gas-phase dissociative electron attachment e⁻ + InMe2(OtBu) → InMe2 + OtBu⁻ | PBE0-D3(BJ)//ωB97X-D3(BJ) (remark: not checked against measurements) | thermochemical threshold energy at 0 K 1.62 eV
the aqueous cleavage of the Hf-N bond of Hf(OH)3-NHHf(OH)3 (a cluster model of the oxidised surface of a nitride of Hf) by HCl, 3 further explicit waters, etchant at 1 mol/L, its parts already together, a path on which the metal first binds the new group | B3LYP-D4/C-PCM (remark: this method missed its lab check; the metal has fewer neighbors than in many solids, so may react far more easily than its film; the metal may hold too few waters; ωB97M-V's barriers on metals are below measured ones; forms with a further bridge, which can be much lower, were left out) | Gibbs energy rise at 25 °C (between the two points that set ωB97M-V's barrier) 53.8 kJ/mol
fluorinated (-111) face of monoclinic-phase HfO2 carrying 18.3 fluorine atoms per square nanometer, surface Hf atom (bonded to 3 O and 4 F, and to O of the adsorbate; 2.2 Å below the adsorbate-free surface's top heavy atom) beside intact adsorbed Mo(CO)6, coverage 0.76 per nm² | PBEsol ΔSCF on r2SCAN+rVV10 geometries (remark: its lab check passed, but had no case like this; the surface is metastable, as it has a lower form; its calibration, in a metal, may not carry over; a bond of the surface opens; less sure, as electrons probably drifted into a level that the hole pulls down; less sure for a transition metal in a compound) | core-level Hf 4f7/2 binding energy (from the vacuum level of the adsorbate-free surface, calibrated to one measured line) 24.22 eV
gas-phase dissociative electron attachment e⁻ + RhCp(CO)2 → RhCp(CO)⁻ + CO | r2SCAN-D4//ωB97X-D3(BJ) (remark: not checked against measurements) | thermochemical threshold energy at 0 K 0.97 eV
adsorbed OH on Si-terminated IrSi(011), with lattice axes ordered b < a < c, 1.57 nm² cell | rev-vdW-DF2 (remark: not checked against measurements; the surface itself rearranges; at best metastable in rev-vdW-DF2; lies above a mixture of thinner and denser layers in rev-vdW-DF2; may be far too high, as forms that rebuild the surface were set aside) | mean formation energy per adsorbate (7.6 per nm², against H2O(g) and H2(g)) -0.88 eV
the gas-phase ion-pair formation e⁻ + FeOBr → FeO⁺ + Br⁻ + e⁻ | PBE0-D3(BJ)//ωB97X-D3(BJ) (remark: not checked against measurements) | thermochemical threshold energy at 0 K 8.80 eV
gas-phase reaction GaH2(vinyl) → GaH2 + vinyl | ωB97M-V//PBE0-D3(BJ) (remark: not checked against measurements) | bond dissociation enthalpy at 298 K 353.5 kJ/mol | Gibbs energy of reaction at 298 K and 1 bar 305 kJ/mol | Gibbs energy of reaction at 500 K and 1 bar 273 kJ/mol | Gibbs energy of reaction at 700 K and 1 bar 240 kJ/mol
Hf0.5Zr0.5O2 (polar orthorhombic, Pca2_1) co-doped with Gd on 12.5% and Ti on 6.25% of cation sites, with charge-compensating vacancies on 3.12% of the O sublattice, stress-free, one quasi-random Hf13Zr13Gd4Ti2O62 cell, uniform polarization reversal with oxygen crossing the cation planes, through Pbcm | r2SCAN (remark: the same calculation in r2SCAN+rVV10 missed its lab check; the polar phase is strongly distorted; real films switch at far lower fields) | intrinsic coercive field from the path's steepest slope (forward) 15.6 MV/cm | intrinsic coercive field from the path's steepest slope (backward) 22.2 MV/cm
a-Si3N4 surface bearing 4.3 NH2 groups and 4.3 NH groups per nm², reaction N-H* + HfCl4 → N-HfCl3* + HCl at a full inhibitor layer of 2,2,6,6-tetramethyl-3,5-heptanedione (enol) (bound by Hthd + NH2* → C11H19O2* + NH3; 1.7 per nm²), 1.16 nm² cell | HSE06-D3(BJ)//r2SCAN+rVV10 (remark: not checked against measurements; its edge-sharing tetrahedra may be unusually reactive; one patch of a glass that a learned potential made; the slab has a lower form) | reaction energy (from the separated reactants to the separated products) 1.08 eV
Zr2PdH2 [I4/mmm], r2SCAN structure | r2SCAN + SOC + Boltzmann transport with a constant mean free path (remark: not checked against measurements) | transverse orbital magnetoresistance Δρ/ρ (averaged over three axes, with field times mean free path at 100 T nm) 1.1 % | transverse orbital magnetoresistance Δρ/ρ (averaged over three axes, with field times mean free path at 1000 T nm) 38 % | longitudinal orbital magnetoresistance Δρ/ρ (averaged over three axes, with field times mean free path at 100 T nm) 0.44 % | longitudinal orbital magnetoresistance Δρ/ρ (averaged over three axes, with field times mean free path at 1000 T nm) 12 %
β-Ga2O3 [C2/m], Pt migration by the interstitial mechanism, path: the lowest for long-range travel along one line, charge +2 | r2SCAN (remark: a rival form or path lies close; not checked against measurements) | migration volume (positive if pressure raises the barrier) 0.3 Å³ | slope of the migration barrier with tensile biaxial strain in the (001) plane -38 meV/% | slope of the migration barrier with tensile strain under uniaxial stress along [100] 41 meV/%
amorphous In-Ga-Zn-O (In:Ga:Zn = 4:2:3), In atom (bonded to 6 O; 2.85 Å from the defect) at interstitial H (charge +1; as a hydroxyl; nearest metals Zn at 2.3 Å, Zn at 2.4 Å, In at 2.7 Å, In at 2.8 Å and Ga at 2.9 Å) | LAK on r2SCAN geometries (remark: such values missed their lab check, which had only other elements; a learned potential made the glass; the structure isn't a minimum in HSE06; includes a lasting rearrangement of the glass) | quadrupole coupling C_Q of ¹¹⁵In 207 MHz
ligand redistribution Rh(CH2CHCH2)3(g) + Al(C2H5)3(g) → Rh(CH2CHCH2)2(C2H5)(g) + Al(CH2CHCH2)(C2H5)2(g) | PW6B95-D3(BJ)//ωB97X-D3(BJ) (remark: not checked against measurements; DFT didn't confirm the whole path; part of the path wasn't followed, so the barrier may be higher) | transition-state enthalpy at 298 K (relative to the separated reactants, singlet path, step 1 of 2) 10.8 kJ/mol
low-density non-crystalline InGaZnO4 (mass density 4.75 g/cm³), In atom (bonded to 5 O; 3.54 Å from the defect) at interstitial H (charge +1; as a hydroxyl; nearest metals Zn at 2.4 Å, In at 2.5 Å, Zn at 2.8 Å, Zn at 2.9 Å and Ga at 3.2 Å) | r2SCAN (remark: such values missed their lab check, which had only other elements; a learned potential made the glass; includes a lasting rearrangement of the glass) | quadrupole coupling C_Q of ¹¹⁵In -85 MHz | field-gradient asymmetry η 0.46
CoCp(CO)2 adsorbed on bare α-quartz SiO2(0001), closed by siloxane bridges, coverage 0.70 per nm², intact | r2SCAN+rVV10 (remark: not checked against measurements) | adsorption energy (negative if bound) -0.51 eV
polar orthorhombic (Pca21) ZrO2 with Nb on 3.12% of the cation sites and N on 1.56% of the anion sites, stress-free, one quasi-random Zr31NbO63N cell, single domain, axis 1 the long one and 3 along the polarization as counted from fluorite | r2SCAN+rVV10 (remark: not checked against measurements) | piezoelectric constant e33 -1.65 C/m² | piezoelectric constant e31 -1.88 C/m² | piezoelectric constant e32 -2.02 C/m² | piezoelectric constant e15 -0.30 C/m² | piezoelectric constant e24 0.77 C/m²